crystal & symmetry & system & method & remark & energy of substitution [eV] \\
\hline
In2Ga6P7As & R3m, rhombohedral & Hg atom occupying a Ga lattice site (Hg_Ga) (site 6 of 6), 1/18 substitution & DFT (PBEsol) & - & 1.62 \\
La2PtAl & R3m & Ga substituting for Al, 1 in 8 & DFT (PBEsol) & - & -0.22 \\
double perovskite Ba2MgMoO6 & - & Ca atom occupying a Mg lattice site (Ca_Mg), 1/4 substitution & HSE06 hybrid DFT & doubtful: it includes the strain energy of another functional's geometry & -0.07 \\
La3Ni4Ga2 & C2/m, monoclinic & Cd atom occupying a Ga lattice site (Cd_Ga), 1/6 substitution & DFT-LDA & doubtful: it includes the strain energy of another functional's geometry & 1.07 \\
BaSbSe2F & P21/c, monoclinic & Na atom occupying a Ba lattice site (Na_Ba), 1/8 substitution & rVV10 & - & 3.98 \\
Cr2MnPd9 & P4/mmm & Zn substituting for Pd (site 3 of 4), 1 in 36 & DFT (PBEsol) & - & -0.86 \\
PdNi2Si3 & P4mm, tetragonal & Al atom occupying a Si lattice site (Al_Si) (site 1 of 6), 1/24 substitution & DFT (PBEsol) & - & -0.61 \\
TaNb4Se2S2 & C2/m, monoclinic & P atom occupying a S lattice site (P_S), 1/6 substitution & SOGGA & - & 0.15 \\
Ga8Se5S3 & P3m1 & Ge substituting for Ga (site 2 of 8), 1 in 24 & r²SCAN+D3(BJ) & - & 2.08 \\
beta-CdC2O4 & - & B atom occupying a C lattice site (B_C), 1/8 substitution & MS0 & doubtful: it includes the strain energy of another functional's geometry & -0.55 \\
In3GaAs4 & P-4m2 & Sn substituting for In (site 3 of 3), 1 in 12 & r²SCAN+D3(BJ) & doubtful: it includes the strain energy of another functional's geometry & 1.11 \\
Cu3AsS4 & P-43m, cubic & Ir atom occupying a Cu lattice site (Ir_Cu), 1/12 substitution & r²SCAN+SOC & doubtful: it includes the strain energy of another functional's geometry & 1.29 \\